Relaxed structures from a DFT study of interstitial C near the interface of SiO2 on 4H-SiC(1-100)

They can include metastable forms and reference structures, such as a clean host or a free molecule. Learned potentials proposed many of the starting structures, and made any amorphous part.

A periodic cell (C81H4O69Si112), relaxed in r2SCAN:
266
Lattice="12.3112 0 0 0 10.0772 0 -0.1149 0.7693 25.09" pbc="T T T"
C 7.806 7.074 0.147
C 4.641 7.194 0.135
Si 7.657 5.167 0.157
Si 4.561 5.278 0.159
C 1.544 7.187 0.219
H 3.076 10.031 0.174
Si 10.792 5.141 0.303
Si 1.518 5.296 0.303
C 10.809 7.037 0.255
C 6.106 4.582 1.034
Si 6.205 7.774 1.012
Si 0.019 2.658 1.148
Si 6.124 2.698 1.119
Si 3.061 2.784 1.119
C 9.192 4.542 1.084
Si 0.014 7.762 1.142
Si 3.102 7.764 1.125
Si 9.3 7.766 1.064
C 6.202 9.657 1.136
C 9.238 9.662 1.133
Si 9.223 2.704 1.192
C 0.022 4.544 1.16
C 3.07 4.678 1.179
C 3.082 9.632 1.198
C 12.273 9.643 1.176
Si 1.533 0.198 2.037
Si 4.633 0.2 2.021
Si 7.706 0.206 2.04
C 1.559 2.091 2.028
C 4.587 2.101 2.003
C 7.668 2.087 2.029
Si 10.759 0.194 2.074
C 10.774 2.09 2.059
C 6.222 7.121 2.824
C 9.353 7.099 2.767
Si 0.003 5.21 2.934
Si 6.147 5.22 2.865
Si 9.225 5.21 2.868
Si 3.079 5.251 2.946
C 0.032 7.11 2.91
C 3.109 7.138 2.919
Si 7.838 7.772 3.556
C 7.679 4.56 3.742
Si 1.539 2.712 3.816
Si 4.603 2.702 3.803
Si 7.681 2.68 3.798
Si 10.768 2.719 3.824
C 1.536 4.602 3.839
C 4.618 4.601 3.809
C 10.753 4.609 3.802
Si 4.66 7.741 3.805
Si 10.803 7.739 3.79
Si 1.556 7.751 3.814
C 1.53 9.64 3.82
C 4.629 9.628 3.809
C 7.72 9.649 3.799
C 10.768 9.629 3.838
Si 6.161 0.144 4.709
Si -0.004 0.196 4.721
Si 3.075 0.18 4.706
Si 9.244 0.209 4.723
C -0.01 2.095 4.711
C 3.068 2.08 4.706
C 6.143 2.05 4.697
C 9.227 2.094 4.706
C 8.166 7.464 5.288
Si 7.511 5.038 5.542
Si 1.496 5.231 5.617
Si 4.574 5.207 5.602
Si 10.707 5.245 5.585
C 1.508 7.125 5.604
C 4.526 7.112 5.61
C 10.799 7.14 5.588
C 7.106 6.757 5.718
Si 6.093 2.636 6.491
Si 3.037 2.699 6.485
Si 9.207 2.712 6.493
Si 12.28 2.735 6.488
C 6.034 4.477 6.528
C 3.028 4.589 6.51
C 9.15 4.603 6.452
C 12.247 4.618 6.494
Si 3.014 7.742 6.508
Si -0.007 7.759 6.504
Si 9.377 7.931 6.526
C 3.043 9.627 6.492
C 6.144 9.591 6.509
C -0.019 9.652 6.505
C 9.278 9.764 6.536
Si 5.951 7.713 6.675
Si 10.79 0.265 7.427
C 4.561 2.036 7.358
C 1.489 2.091 7.372
C 7.659 2.074 7.368
C 10.763 2.142 7.413
Si 4.576 10.238 7.385
Si 1.509 10.276 7.39
Si 7.683 10.267 7.396
Si 9.166 5.256 8.23
C 9.178 7.163 8.241
Si 3.025 5.222 8.301
Si 6.08 5.2 8.269
Si 12.236 5.241 8.283
C 3.025 7.12 8.303
C 12.25 7.136 8.293
C 6.057 7.098 8.395
Si 1.467 2.709 9.145
Si 4.567 2.697 9.105
Si 7.649 2.716 9.133
C 7.636 4.608 9.107
Si 10.736 2.748 9.2
C 1.458 4.598 9.165
C 4.568 4.584 9.204
C 10.691 4.637 9.205
Si 4.554 7.731 9.241
Si 1.482 7.753 9.179
Si 7.642 7.757 9.176
Si 10.708 7.771 9.192
C 1.483 9.641 9.175
C 4.571 9.612 9.161
C 7.666 9.639 9.167
C 10.749 9.662 9.191
C 3.025 2.051 9.941
C 6.093 2.075 9.976
C 9.182 2.094 10.033
Si 3.034 10.235 10.04
Si 6.111 10.267 10.018
C -0.036 2.116 10.128
Si -0.039 10.288 10.108
Si 9.204 10.288 10.065
Si 1.452 5.245 10.936
Si 7.623 5.243 10.858
Si 4.611 5.219 11.019
Si 10.688 5.274 11.019
C 1.485 7.136 10.957
C 4.613 7.112 11.009
C 7.66 7.141 10.96
C 10.684 7.168 11
Si 3.007 2.707 11.637
Si 6.046 2.682 11.731
Si 9.188 2.696 11.807
C 2.996 4.593 11.776
C 9.098 4.571 11.784
Si 3.064 7.704 11.832
Si 12.25 7.775 11.829
C 3.046 9.577 11.826
C 6.116 9.679 11.787
Si -0.041 2.768 11.948
C 6.184 4.554 11.876
C 12.23 4.662 11.937
Si 6.147 7.804 11.862
Si 9.153 7.828 11.893
C -0.042 9.638 11.904
C 9.201 9.705 11.856
C 4.493 2.098 12.61
C 7.584 2.121 12.647
C 1.584 2.059 12.675
C 10.71 2.099 12.735
Si 1.541 10.234 12.716
Si 4.569 10.283 12.677
Si 7.629 10.334 12.695
Si 10.739 10.303 12.812
O 8.679 4.954 13.158
O 3.205 6.931 13.287
O 12.202 7.112 13.331
Si 7.139 4.453 13.538
Si 2.941 5.333 13.487
O 6.366 7.496 13.488
O 8.961 7.57 13.526
Si 0.037 5.512 13.627
H 10.638 2.492 13.759
O 7.295 2.841 13.901
O 2.102 2.523 13.977
Si 3.746 2.78 14.147
H 4.608 9.828 14.083
O 1.51 5.229 14.221
O 1.697 9.729 14.247
O 7.595 9.723 14.211
O 3.973 4.409 14.35
Si 7.641 8.092 14.357
O 10.806 9.837 14.384
O 11.331 5.093 14.807
O 6.641 5.124 14.884
O 4.193 2.079 15.506
Si 1.742 9.006 15.688
O 2.777 7.75 15.76
O 7.634 7.801 15.947
Si 11.17 9.408 15.91
O 0.22 8.52 15.982
Si 11.307 4.682 16.372
Si 6.098 5.169 16.401
O 10.997 3.093 16.453
O 5.072 6.425 16.451
O 9.942 8.654 16.605
O 11.486 0.61 16.829
Si 3.986 7.54 16.833
O 2.262 10.104 16.775
Si 4.182 2.848 16.933
O 5.47 3.794 16.977
O 2.939 3.871 17.086
O 0.426 4.932 17.132
O 10.103 5.456 17.099
O 4.616 9.044 17.095
Si 8.494 8.342 17.25
O 7.401 5.274 17.302
Si 11.683 2.039 17.473
O 0.927 2.424 17.694
Si 3.577 10.159 17.736
Si 1.515 3.93 17.827
O 4.153 1.585 17.955
Si 8.787 5.534 18.036
O 7.766 9.637 17.954
O 3.268 7.102 18.223
O 8.666 7.145 18.367
O 11.035 2.18 18.939
O 8.9 4.362 19.168
O 3.19 9.592 19.207
O 1.794 4.328 19.367
Si 8.04 10.201 19.484
Si 3.357 8.012 19.562
O 9.623 9.802 19.566
O 7.904 1.778 19.772
O 4.846 7.784 20.137
Si 8.568 3.234 20.321
O 11.732 8.158 20.318
Si 11.289 2.165 20.54
O 2.12 7.577 20.474
O 7.05 9.309 20.468
Si 10.7 9.373 20.693
Si 1.212 4.338 20.874
O 0.206 3.082 21.037
O 11.558 10.715 21.02
O 9.907 2.775 21.118
O 0.396 5.735 21.065
Si 0.637 7.34 21.059
Si 6.144 8.062 21.055
O 6.956 6.661 21.208
O 7.773 4.153 21.433
O 2.456 4.142 21.931
O 9.681 8.959 21.869
Si 7.815 5.63 22.135
O 9.267 6.392 22.301
O 5.534 8.327 22.524
O 0.662 7.91 22.556
Si 9.421 7.867 22.995
O 2.977 8.97 23.085
Si 2.768 4.504 23.479
Si 1.451 8.797 23.626
Si 4.51 8.927 23.595
O 4.118 5.417 23.739
O 7.329 5.468 23.686
O 0.815 10.313 23.673
O 5 10.494 23.713
O 7.678 0.91 23.835
O 8.054 8.236 23.842
O 10.537 0.867 23.859
O 1.485 5.42 23.896
O 10.736 8.089 23.924
H 10.749 5.452 23.996
Si 12.023 1.044 24.547
Si 6.2 1.124 24.532
Si 9.11 1.218 24.562
O 2.887 3.261 24.561
O 5.978 2.732 24.728
O -0.06 2.663 24.756
O 9.125 2.838 24.778

A periodic cell (C81H4O69Si112), relaxed in r2SCAN:
266
Lattice="12.3112 0 0 0 10.0772 0 -0.1149 0.7693 25.09" pbc="T T T"
Si 7.61 5.139 0.14
Si 4.504 5.256 0.129
C 7.738 7.051 0.128
C 4.548 7.171 0.069
C 1.463 7.168 0.218
H 3.007 10.023 0.161
Si 10.741 5.114 0.317
Si 1.46 5.276 0.3
C 10.734 7.008 0.318
Si 6.104 7.749 0.931
C 6.055 4.545 0.994
Si 6.076 2.664 1.096
Si 3.007 2.771 1.114
C 9.142 4.511 1.082
Si 3.031 7.749 1.099
Si 9.205 7.735 1.114
C 6.133 9.628 1.113
Si 12.275 2.635 1.158
Si 9.169 2.667 1.196
C 12.284 4.522 1.171
C 3.02 4.666 1.167
Si 12.255 7.741 1.173
C 3.019 9.618 1.183
C 9.176 9.625 1.151
C 12.211 9.622 1.189
Si 7.637 0.145 2.049
Si 1.478 0.183 2.037
Si 4.573 0.191 1.999
C 7.614 2.021 2.014
C 1.511 2.077 2.03
C 4.537 2.091 1.989
Si 10.698 0.164 2.091
C 10.721 2.062 2.07
C 6.052 7.081 2.679
Si 6.091 5.176 2.811
Si 3.033 5.246 2.933
Si 9.165 5.175 2.875
Si 12.265 5.191 2.946
C 3.029 7.134 2.902
C 9.2 7.082 2.851
C 12.254 7.092 2.947
Si 7.562 7.689 3.538
C 7.625 4.461 3.678
Si 4.593 7.749 3.743
Si 7.634 2.623 3.77
Si 1.5 2.705 3.816
Si 4.563 2.709 3.787
Si 10.72 2.686 3.837
C 1.502 4.596 3.838
C 4.581 4.605 3.789
C 10.708 4.582 3.818
Si 1.493 7.746 3.816
Si 10.697 7.714 3.844
C 1.483 9.634 3.821
C 4.576 9.635 3.787
C 7.629 9.567 3.831
C 10.714 9.6 3.855
Si 3.034 0.19 4.696
Si 6.094 0.182 4.703
Si 12.263 0.179 4.728
C 9.178 2.041 4.722
C 3.037 2.088 4.7
C 6.1 2.066 4.68
C 12.268 2.08 4.717
Si 9.183 10.208 4.745
C 7.772 6.739 5.032
Si 7.761 5.019 5.459
Si 1.519 5.239 5.614
Si 10.732 5.229 5.606
Si 4.639 5.251 5.569
C 1.522 7.133 5.608
C 4.644 7.163 5.565
C 10.737 7.122 5.653
C 7.704 7.47 6.156
C 6.175 4.595 6.434
Si -0.027 2.723 6.493
Si 3.044 2.741 6.472
Si 6.128 2.706 6.458
Si 9.226 2.682 6.513
C -0.028 4.612 6.503
C 3.079 4.63 6.485
C 9.243 4.564 6.518
Si -0.012 7.75 6.522
Si 3.07 7.764 6.48
C -0.024 9.639 6.512
C 3.044 9.655 6.486
C 6.076 9.766 6.521
Si 6.032 7.935 6.599
C 9.239 9.665 6.556
Si 9.358 7.789 6.748
C 4.576 2.135 7.346
Si 4.552 0.261 7.387
C 1.506 2.103 7.369
C 7.67 2.098 7.375
C 10.774 2.099 7.424
Si 1.511 10.283 7.387
Si 7.671 10.295 7.402
Si 10.782 10.293 7.434
Si 6.158 5.25 8.215
Si -0.027 5.24 8.298
Si 3.079 5.246 8.282
Si 9.239 5.233 8.301
C -0.008 7.135 8.32
C 3.084 7.142 8.276
C 6.147 7.148 8.303
C 9.305 7.121 8.454
Si 1.505 2.72 9.144
Si 4.605 2.743 9.098
Si 7.678 2.732 9.14
C 7.673 4.622 9.117
C 4.6 9.647 9.145
Si 10.775 2.73 9.215
C 1.517 4.609 9.162
C 4.637 4.626 9.168
C 10.76 4.616 9.244
Si 1.541 7.765 9.174
Si 4.622 7.759 9.185
Si 7.704 7.764 9.21
C 7.693 9.65 9.171
C 1.519 9.653 9.174
C 10.785 9.656 9.218
Si 10.803 7.764 9.298
C 3.068 2.073 9.934
C 6.122 2.095 9.975
C 9.212 2.099 10.043
Si 3.072 10.253 10.037
Si 6.139 10.287 10.018
C 0.01 2.119 10.137
Si 0.003 10.295 10.118
Si 9.235 10.291 10.075
Si 1.511 5.256 10.935
Si 7.668 5.256 10.87
Si 4.672 5.243 10.992
C 1.546 7.148 10.955
C 4.678 7.138 10.964
C 7.699 7.152 10.988
Si 10.751 5.275 11.058
C 10.762 7.167 11.088
Si 3.057 2.721 11.633
Si 6.086 2.696 11.731
Si 9.229 2.705 11.818
C 3.062 4.607 11.761
C 9.144 4.581 11.799
Si 3.128 7.717 11.81
C 3.09 9.589 11.823
C 6.154 9.695 11.787
C 6.227 4.569 11.877
Si 0.017 7.785 11.872
Si 6.188 7.822 11.865
Si 9.2 7.833 11.924
C 0.007 9.649 11.915
C 9.238 9.711 11.867
Si 0.01 2.776 11.956
C -0.011 4.67 11.957
C 4.537 2.106 12.608
C 1.636 2.072 12.674
C 7.622 2.134 12.652
C 10.756 2.108 12.74
Si 1.588 10.249 12.718
Si 4.609 10.296 12.677
Si 7.665 10.346 12.702
Si 10.781 10.311 12.815
O 8.715 4.962 13.171
O 3.296 6.938 13.261
O 0.021 7.128 13.374
Si 7.171 4.466 13.545
Si 3.02 5.343 13.475
O 6.383 7.514 13.495
Si 0.126 5.52 13.647
O 8.983 7.58 13.553
H 10.683 2.498 13.765
O 7.323 2.852 13.905
O 2.151 2.536 13.976
Si 3.796 2.783 14.146
H 4.643 9.84 14.083
O 1.6 5.231 14.231
O 7.617 9.736 14.218
O 4.043 4.411 14.341
O 1.727 9.749 14.25
Si 7.657 8.105 14.368
O 10.83 9.833 14.382
O 11.397 5.103 14.807
O 6.671 5.135 14.893
O 4.231 2.077 15.507
O 2.798 7.759 15.738
Si 1.761 9.013 15.684
Si 11.187 9.408 15.908
O 7.642 7.807 15.955
O 0.239 8.524 15.981
O 11.015 3.1 16.444
Si 11.33 4.688 16.368
Si 6.109 5.173 16.405
O 5.072 6.42 16.459
O 9.955 8.662 16.606
O 11.502 0.614 16.817
Si 3.985 7.538 16.831
O 2.277 10.105 16.778
Si 4.202 2.841 16.935
O 5.485 3.797 16.984
O 2.949 3.855 17.078
O 0.442 4.934 17.141
O 10.111 5.458 17.078
O 4.623 9.035 17.11
O 7.406 5.287 17.315
Si 8.508 8.345 17.254
Si 11.687 2.041 17.468
O 0.927 2.424 17.709
Si 3.587 10.155 17.745
Si 1.529 3.925 17.827
O 4.169 1.58 17.958
Si 8.803 5.537 18.03
O 7.765 9.635 17.951
O 3.229 7.106 18.204
O 8.692 7.147 18.367
O 11.013 2.16 18.924
O 8.919 4.357 19.155
O 3.186 9.589 19.213
O 1.813 4.325 19.364
Si 8.019 10.2 19.483
Si 3.335 8.003 19.552
O 9.598 9.797 19.585
O 7.885 1.78 19.759
O 4.833 7.753 20.098
Si 8.559 3.232 20.304
O 11.713 8.153 20.288
Si 11.27 2.151 20.525
O 2.1 7.578 20.478
O 7.019 9.31 20.459
Si 10.685 9.361 20.697
Si 1.193 4.328 20.855
O 0.186 3.074 21.003
O 0.375 5.725 21.035
Si 0.608 7.331 21.041
Si 6.113 8.055 21.034
O 11.544 10.705 21.017
O 9.89 2.761 21.107
O 6.941 6.667 21.207
O 7.759 4.156 21.405
O 2.415 4.119 21.928
O 9.689 8.939 21.888
Si 7.797 5.625 22.123
O 9.25 6.383 22.305
O 0.584 7.888 22.545
O 5.46 8.324 22.484
Si 9.39 7.854 23.012
O 2.886 8.971 23.054
Si 2.712 4.479 23.474
Si 4.423 8.914 23.548
Si 1.369 8.78 23.619
O 4.067 5.382 23.718
O 7.301 5.442 23.667
O 0.74 10.294 23.676
O 4.934 10.475 23.691
O 7.622 0.875 23.834
O 8.005 8.208 23.83
O 10.474 0.839 23.87
O 1.432 5.401 23.891
H 10.715 5.458 24.001
O 10.666 8.09 23.992
Si 6.138 1.097 24.513
Si 11.956 1.021 24.559
Si 9.047 1.182 24.574
O 2.825 3.239 24.559
O 5.921 2.704 24.704
O 12.19 2.64 24.766
O 9.073 2.803 24.782

A periodic cell (C81H4O69Si112), relaxed in r2SCAN:
266
Lattice="12.3112 0 0 0 10.0772 0 -0.1149 0.7693 25.09" pbc="T T T"
C 4.615 7.209 0.147
H 3.015 10.038 0.142
Si 7.635 5.184 0.177
Si 4.538 5.296 0.162
C 7.771 7.088 0.197
C 1.498 7.198 0.227
Si 10.765 5.161 0.335
Si 1.488 5.31 0.299
C 10.755 7.051 0.361
C 6.086 4.595 1.041
Si 6.173 7.792 1.048
Si 6.107 2.708 1.11
Si 3.032 2.8 1.102
C 9.169 4.559 1.111
Si 3.063 7.78 1.119
C 6.179 9.675 1.143
Si -0.005 2.666 1.152
Si 9.202 2.714 1.201
C 0.001 4.552 1.165
C 3.041 4.694 1.169
Si 9.227 7.776 1.186
Si 12.292 7.776 1.175
C 3.042 9.647 1.168
C 9.213 9.669 1.153
C 12.244 9.654 1.185
Si 1.509 0.209 2.034
Si 4.587 0.225 1.986
C 1.539 2.103 2.024
C 4.555 2.117 1.964
C 7.651 2.1 2.027
Si 7.689 0.209 2.059
Si 10.733 0.201 2.088
C 10.753 2.097 2.064
Si 6.119 5.232 2.865
Si 9.198 5.235 2.897
Si 12.293 5.218 2.939
Si 3.048 5.274 2.93
C 6.157 7.136 2.855
C 9.217 7.13 2.937
C 12.295 7.118 2.936
C 3.063 7.16 2.907
Si 1.523 2.721 3.809
Si 4.578 2.727 3.752
Si 7.661 2.722 3.783
Si 10.749 2.717 3.827
C 1.519 4.612 3.834
C 4.582 4.603 3.771
C 7.666 4.596 3.766
C 10.739 4.606 3.809
Si 10.755 7.748 3.829
Si 1.524 7.763 3.817
Si 4.617 7.775 3.787
Si 7.668 7.757 3.814
C 1.508 9.65 3.82
C 4.572 9.677 3.762
C 7.708 9.659 3.811
C 10.746 9.636 3.852
Si 6.13 0.221 4.637
C 6.118 2.141 4.604
Si -0.022 0.194 4.716
Si 3.06 0.206 4.684
Si 9.208 0.204 4.723
C -0.021 2.093 4.707
C 3.056 2.099 4.693
C 9.205 2.098 4.712
C 4.529 7.012 5.542
Si 1.507 5.236 5.609
Si 4.553 5.152 5.554
Si 7.71 5.151 5.555
Si 10.751 5.235 5.59
C 7.75 7.009 5.558
C 1.516 7.133 5.606
C 10.757 7.127 5.607
C 6.129 8.921 5.913
Si 6.132 2.665 6.422
Si -0.028 2.707 6.483
Si 3.026 2.714 6.469
Si 9.24 2.715 6.49
C 3.034 4.583 6.5
C 6.128 4.582 6.458
C 9.238 4.582 6.487
C 12.276 4.599 6.498
Si 6.14 7.287 6.457
Si -0.024 7.746 6.5
Si 3.066 7.731 6.485
Si 9.215 7.733 6.494
C -0.023 9.631 6.496
C 3.081 9.635 6.48
C 9.195 9.636 6.508
C 6.147 10.14 6.547
C 4.564 2.143 7.348
Si 4.541 0.28 7.43
C 1.498 2.071 7.363
C 7.705 2.145 7.377
C 10.764 2.08 7.402
Si 1.514 10.256 7.375
Si 10.759 10.26 7.398
Si 7.739 0.284 7.455
Si 3.056 5.215 8.285
Si 6.129 5.162 8.27
Si 9.22 5.221 8.267
Si 12.269 5.223 8.283
C 6.152 7.044 8.286
C -0.031 7.117 8.29
C 3.067 7.11 8.274
C 9.22 7.115 8.273
Si 1.492 2.691 9.135
Si 4.59 2.716 9.105
Si 7.683 2.719 9.148
C 7.675 4.589 9.122
Si 4.626 7.717 9.142
C 4.601 9.606 9.14
Si 10.761 2.707 9.194
C 1.495 4.582 9.157
C 4.603 4.586 9.192
C 10.736 4.6 9.218
Si 1.519 7.738 9.16
Si 7.686 7.734 9.154
Si 10.74 7.744 9.191
C 1.509 9.624 9.161
C 7.693 9.625 9.17
C 10.764 9.633 9.183
C 3.055 2.037 9.929
C 6.117 2.07 9.966
C 9.209 2.07 10.04
Si 3.06 10.216 10.031
Si 6.136 10.263 10.01
C -0.008 2.093 10.12
Si -0.016 10.266 10.092
Si 9.234 10.264 10.073
Si 1.49 5.231 10.926
Si 7.656 5.237 10.864
C 1.525 7.122 10.94
C 4.67 7.114 10.938
C 7.689 7.134 10.947
Si 4.652 5.221 11
Si 10.726 5.254 11.028
C 10.719 7.147 11.003
Si 3.04 2.695 11.626
Si 6.074 2.673 11.726
Si 9.22 2.682 11.812
C 3.038 4.584 11.758
C 9.13 4.559 11.79
Si 3.115 7.693 11.788
Si -0.023 7.761 11.82
Si 6.18 7.8 11.841
C 3.078 9.563 11.813
C 6.144 9.674 11.777
Si -0.008 2.751 11.939
C 6.214 4.548 11.871
C -0.038 4.646 11.937
Si 9.184 7.812 11.89
C -0.013 9.623 11.892
C 9.232 9.689 11.859
C 4.521 2.086 12.603
C 7.611 2.112 12.645
C 1.617 2.045 12.663
C 10.744 2.084 12.733
Si 1.571 10.218 12.703
Si 4.597 10.272 12.669
Si 7.656 10.324 12.69
Si 10.771 10.288 12.808
O 8.706 4.938 13.164
O 3.286 6.92 13.242
O 12.248 7.103 13.323
Si 7.161 4.444 13.539
Si 2.992 5.329 13.466
O 6.387 7.489 13.47
O 8.979 7.554 13.522
Si 0.084 5.503 13.624
H 10.678 2.475 13.759
O 7.312 2.83 13.899
O 2.128 2.518 13.964
Si 3.773 2.77 14.139
H 4.631 9.816 14.074
O 1.564 5.241 14.209
O 1.718 9.714 14.235
O 7.615 9.712 14.204
O 4.011 4.398 14.336
Si 7.659 8.081 14.35
O 10.831 9.822 14.379
O 11.375 5.085 14.801
O 6.656 5.12 14.88
O 4.21 2.071 15.502
O 2.795 7.739 15.747
Si 1.759 8.995 15.678
O 7.649 7.802 15.943
Si 11.189 9.404 15.908
O 0.236 8.511 15.977
Si 11.327 4.681 16.367
Si 6.11 5.162 16.399
O 11.015 3.093 16.453
O 5.077 6.412 16.46
O 9.953 8.667 16.609
O 11.515 0.611 16.815
Si 3.989 7.528 16.838
O 2.278 10.097 16.761
Si 4.197 2.838 16.929
O 5.487 3.784 16.972
O 2.954 3.862 17.085
O 0.445 4.932 17.128
O 10.116 5.454 17.087
O 4.624 9.029 17.102
O 7.415 5.273 17.296
Si 8.504 8.348 17.25
Si 11.697 2.036 17.474
O 0.937 2.426 17.709
Si 3.586 10.15 17.733
Si 1.53 3.932 17.829
O 4.167 1.575 17.949
Si 8.801 5.535 18.029
O 7.772 9.639 17.961
O 3.253 7.101 18.222
O 8.68 7.145 18.36
O 11.034 2.159 18.935
O 8.908 4.366 19.165
O 3.183 9.592 19.202
O 1.804 4.346 19.363
Si 8.023 10.209 19.496
Si 3.338 8.011 19.564
O 9.6 9.8 19.604
O 7.895 1.791 19.782
O 4.825 7.776 20.141
Si 8.568 3.248 20.326
O 11.699 8.162 20.332
Si 11.288 2.165 20.537
O 2.092 7.596 20.478
O 7.021 9.32 20.469
Si 10.68 9.38 20.73
Si 1.206 4.35 20.865
O 0.209 3.087 21.016
O 11.551 10.72 21.034
O 9.911 2.785 21.113
O 0.381 5.742 21.058
Si 0.61 7.348 21.067
Si 6.118 8.069 21.062
O 6.944 6.678 21.225
O 7.789 4.181 21.441
O 2.446 4.165 21.926
O 9.678 8.987 21.928
Si 7.809 5.654 22.156
O 9.248 6.437 22.344
O 5.499 8.338 22.525
O 0.615 7.917 22.567
Si 9.38 7.907 23.059
O 2.944 8.97 23.101
Si 2.748 4.528 23.474
Si 1.413 8.806 23.635
Si 4.482 8.938 23.605
O 4.101 5.436 23.741
O 7.315 5.484 23.705
O 0.785 10.323 23.677
O 4.978 10.504 23.717
O 7.661 0.919 23.839
O 10.513 0.885 23.866
O 1.462 5.444 23.887
O 8.003 8.259 23.892
H 10.717 5.512 24.015
O 10.658 8.146 24.034
Si 6.183 1.131 24.534
O 2.854 3.279 24.546
Si 11.996 1.053 24.555
Si 9.089 1.222 24.577
O 5.968 2.743 24.718
O -0.083 2.673 24.76
O 9.11 2.846 24.788
